First-principles data

Formula, Space group, Method, Colour CIELAB (L*), Colour CIELAB (a*), Colour CIELAB (b*), Colour CIELAB (C*)
ordered Hf0.5Zr0.5Cu3, "Pmm2, no. 25", DFT (r2SCAN), 76, 3, 0.00, 3